Simulation summary

With HSE06 on r2SCAN+rVV10 geometries, we obtain for polar orthorhombic Hf0.5Zr0.5O2 (space group 29) with cation-site Sr at 3.12% and compensating O vacancies on 1.56% of the O sublattice (epitaxially strained to the (001) plane of the polar phase at -2% biaxial strain, in its own lowest-energy orientation, single Zr16Hf15SrO63 SQS) (remark: not checked against measurements) an energy of the highest filled state with respect to the polar Pca2_1 film's, with the anions as the alignment reference of -0.04 eV and a ΔEC relative to the polar Pca21 film (aligned at the anions) of -0.08 eV.

Calculations on the deprotonation of [CeF3(H2O)4] to [CeF3(OH)(H2O)3]⁻ and H⁺ in aqueous solution with ωB97M-V/SMD//B3LYP-D4 with 12 explicit outer waters (remark: this method missed its lab check; the method's mean absolute error on like measurements is 1.6 log units) yield a −log₁₀ Ka (T = 25 °C) of 13.2 and a standard Gibbs energy of reaction (ΔrG°) at 25 °C of 75.2 kJ mol⁻¹.

Calculations on randomly placed Rh atoms on Ru sites in AlRu in Pm-3m (c = 6.1/100 per lattice site, or 12% relative to Ru sites only) with r2SCAN on PBEsol geometries yield a g(EF), electronic density of states per atom at the Fermi level of 0.71 states/(eV atom).

With HSE06-D3(BJ) on r2SCAN+rVV10 geometries, we obtain for a bilayer of GaSe-type Ga2SeTe (Se-Ga-Ga-Te from the bottom) on ZrSe2 in AbC BaaB stacking (sites lettered from the bottom, anions in capitals, strained to a common lattice) (remark: not checked against measurements; sensitive to the layer spacing, which this method didn't relax) an energy relative to AbC AccA stacking of 15.22 meV per unit cell.

With harmonic transition-state theory on optB88-vdW//rev-vdW-DF2, we obtain for the reaction Ti(N(CH3)2)2Cl* → Ti(N(CH3)2)Cl* + N(CH3)2* on Si/Ti-terminated C54-TiSi2(131) (axes a < b < c) (remark: the same calculation in rev-vdW-DF2 missed its lab check on barriers) a log10(kf/s⁻¹) at 200 °C of 2.0, a log10(kf/s⁻¹) at 300 °C of 4.0, a log10(kf/s⁻¹) at 400 °C of 5.4 and a 300 °C reverse rate constant per site at unit coverages, log10(k/s⁻¹) of 2.9.

With ωB97X-D3(BJ), we obtain for the gas-phase ligand exchange TaH3Cp2 + SiH2Cl2 → TaH2Cp2Cl + SiH3Cl a S(products) − S(reactants) at 298 K and 1 bar of 0.0 J/(mol K) and a vibrational zero-point term in ΔrH of 0.8 kJ mol⁻¹.

Calculations on Mg incorporated on the Si sublattice adjacent to B incorporated on the Si sublattice in beta-Si3N4 (charge -2, spin 1/2, about Cs symmetry, nucleus: B with 4 N at 1.56 to 1.63 Å, part of the defect, 1.56 Å from the atom with the most spin) with HSE06 yield an e²qQ/h for ¹¹B of 0.37 MHz, a nuclear quadrupole coupling asymmetry η of 0.57, a Voronoi atomic spin population ρ of -0.010 electrons, a s-orbital spin population in the atom's PAW sphere of -0.005 electrons and a p-orbital spin population in the atom's PAW sphere of -0.015 electrons.

With optB86b-vdW, we obtain for an AbC AcB-stacked antiparallel heterobilayer of MgBr2 on SnSe2 (atomic planes listed from the bottom, A/B/C for anions, layers strained to share one in-plane unit cell) (remark: not checked against measurements; sensitive to the choice of valence shells) a spacing of the atomic planes bounding the van der Waals gap of 3.222 Å.

With r2SCAN, we obtain for substitutional Cl at the O site in a-InGaZnO with In:Ga:Zn = 1:1:4 (at the oxygen site bound to zinc at 1.97 and 1.97 Å and to indium at 2.08 and 2.48 Å prior to defect formation) (remark: a learned potential made the glass; not checked against measurements; one site in one model; includes a lasting rearrangement of the glass) a Fermi level, counted upwards from the conduction band minimum, at which the ion takes two electrons and parts into a neutral O vacancy and a distant ion (charge +1) of 0.60 eV.

Calculations on a surface Hf atom (bonded to H and 6 O; 1.1 Å below the adsorbate-free surface's top heavy atom) beside reacted trisilylamine (split into H8NSi3 (on Hf and O) and H (on Hf)) on bare monoclinic HfO2(001) (coverage 0.95 per nm²) with r2SCAN ΔSCF on r2SCAN+rVV10 geometries (remark: its lab check passed, but had no case like this; the surface is metastable, as it has a lower form; its calibration, in a metal, may not carry over; other products may be lower; less sure for a transition metal in a compound) yield an EB(Hf 4f7/2) (adsorbate-free surface E_vac = 0, calibrated to one experimental line) of 22.11 eV.

Calculations on the reaction Si-O + HBr → Si-Br + H-O of one molecule with one Si-O bond in SiOCN glass (H atomic fraction 11%, model stoichiometry Si40O40N18C10H14) (one representative bond, r = 1.61 Å, attacked atom Si (neighbors O ×2, N ×1, C ×1), leaving atom O (neighbors Si ×2, bond angle 152°)) with r2SCAN on r2SCAN+rVV10 geometries (remark: barely checked against measurements; the glass is a bond-switching model; probably about 0.2 eV too low, to judge by coupled cluster on molecules; the attacked bond doesn't fully break) yield a TS energy (relative to the isolated molecule and bare glass) of 2.20 eV and a barrier to reaction from the molecule's energetically most favourable state beside the bond of 2.40 eV.

Measurements on Ni (Fm-3m) find a mean surface energy of 2.28 J/m² (solid-vapor surface). Calculations on the (100) facet of Ni in Fm-3m (unreconstructed surface) with PBEsol (remark: not checked against measurements) yield an E_surf of 2.6 J/m2.